Relaxed structures from a DFT study of Sb on Sn's site next to Zn on Sn's site in SnO2 (P42/mnm)

They can include metastable forms, forms that only their symmetry keeps from distorting, and reference structures, such as a clean host or a free molecule. Many lattices were held, and may come from another functional. Learned potentials proposed many of the starting structures, and made any amorphous part.

A supercell with the defect (80 O, 1 Sb, 38 Sn and 1 Zn atoms, net moment 1 μB), relaxed in HSE06:
120
Lattice="9.5191 -4.7596 -6.4013 -4.7596 -9.5191 6.4013 -9.5191 4.7596 -6.4013" pbc="T T T"
O 0.938 -0.939 -11.345
Zn 0.118 -0.119 -9.652
O 1.456 -3.302 -9.616
O -1.466 -1.452 -9.589
O -3.281 1.454 -9.594
O -3.845 -5.686 -7.997
O -0.926 -3.859 -7.993
O 3.829 -3.831 -8.007
Sn -2.356 -2.373 -8.025
Sn 2.358 -2.367 -7.999
O -3.832 -0.923 -7.994
O 0.939 -0.941 -7.956
O -5.664 0.922 -8.011
Sb -4.761 -9.515 -6.367
O -3.339 -8.094 -6.414
O -1.486 -6.241 -6.378
O 3.3 -6.216 -6.402
Sn -0.009 -4.775 -6.395
Sn 4.753 -4.754 -6.407
Sn -4.762 -4.74 -6.404
O -3.295 -3.29 -6.413
O 1.465 -3.326 -6.385
O 6.196 -3.286 -6.412
O -6.221 -1.46 -6.404
O -1.463 -1.43 -6.407
Sn 0.086 -0.086 -6.372
Sn -4.762 -0.004 -6.404
O -8.039 1.42 -6.416
O -3.294 1.461 -6.418
O -5.672 -8.604 -4.915
O -0.939 -8.6 -4.799
O 3.829 -8.602 -4.808
Sn -7.11 -7.164 -4.811
Sn -2.423 -7.16 -4.766
Sn 2.377 -7.139 -4.8
Sn 7.171 -7.106 -4.769
O -3.85 -5.673 -4.811
O 0.921 -5.681 -4.797
O 5.689 -5.673 -4.814
O -5.68 -3.828 -4.795
O -0.92 -3.823 -4.804
O 3.849 -3.849 -4.786
Sn -7.143 -2.379 -4.802
Sn -2.381 -2.372 -4.809
Sn 2.398 -2.409 -4.791
O -8.607 -0.932 -4.802
O -3.835 -0.916 -4.8
O -5.673 0.927 -4.806
Sn -7.144 2.379 -4.816
O 0.949 -0.949 -4.744
O -1.465 -10.983 -3.215
Sn -0.012 -9.526 -3.204
Sn 4.76 -9.515 -3.203
O 1.452 -8.067 -3.205
O 6.206 -8.074 -3.205
O -3.32 -8.042 -3.186
O -6.211 -6.225 -3.194
O -1.453 -6.201 -3.203
O 3.306 -6.223 -3.201
Sn -4.754 -4.759 -3.201
Sn -0.008 -4.758 -3.199
Sn 4.781 -4.778 -3.199
Sn -9.545 -4.737 -3.215
O -8.07 -3.299 -3.202
O -3.299 -3.295 -3.205
O 1.454 -3.3 -3.183
O -10.985 -1.454 -3.21
O -6.221 -1.452 -3.202
O -1.453 -1.448 -3.195
Sn -9.52 0.007 -3.205
Sn -4.763 0.008 -3.201
O -3.273 1.442 -3.2
Sn 2.372 -11.886 -1.596
O 0.92 -10.444 -1.612
O -5.709 -8.568 -1.557
O -0.916 -8.609 -1.593
O 3.829 -8.598 -1.606
Sn -2.39 -7.162 -1.624
Sn -7.213 -7.056 -1.607
Sn 2.371 -7.143 -1.603
O -3.832 -5.662 -1.594
O 0.916 -5.688 -1.604
O -8.627 -5.634 -1.605
O -10.462 -3.826 -1.6
O -5.682 -3.829 -1.602
O -0.919 -3.822 -1.595
Sn -11.903 -2.364 -1.602
Sn -7.144 -2.375 -1.602
Sn -2.382 -2.378 -1.603
Sn 2.39 -2.394 -1.591
O -8.61 -0.932 -1.601
O -3.833 -0.917 -1.601
O 0.901 -0.899 -1.537
O -1.442 -10.995 0.018
O 3.287 -10.949 -0.01
Sn 0.008 -9.536 0.002
O -3.336 -8.052 -0.007
O 1.457 -8.069 0.002
O -10.948 -6.235 -0.014
O -6.213 -6.211 -0.018
O -1.471 -6.226 -0.014
Sn -0.006 -4.772 -0.004
Sn -9.537 -4.739 0.011
Sn -4.745 -4.738 -0.002
O -8.07 -3.296 -0.001
O -3.279 -3.268 0.016
O -1.421 -1.419 -0.015
O 0.928 -10.448 1.615
O -5.659 -8.618 1.593
O -0.941 -8.597 1.587
Sn -7.12 -7.149 1.591
Sn -2.391 -7.131 1.589
O -8.588 -5.684 1.595
O -3.846 -5.682 1.593
O -0.918 -3.836 1.589
O -1.468 -10.971 3.216
Sn -4.762 -9.513 3.213
O -3.311 -8.06 3.205
O -6.195 -6.242 3.202
O -5.663 -8.613 4.862
